Computed values

Calculations on the band of the antisymmetric B-O stretch of OH bonded to B (one mode per cell) at the reacting site before the step B-O-H* + HfCl4 → B-O-HfCl3* + HCl (earlier: BCl3 binds at O-H and loses Cl as HCl, then H2O replaces the grafted group's Cl with OH, releasing HCl (twice)) on α-cristobalite SiO2(101) with 4.9 single silanols per nm² (1.6 nm² cell) with rev-vdW-DF2 (remark: not checked against measurements) yield an infrared intensity (per cell, field normal to the surface) of 9.7 km/mol.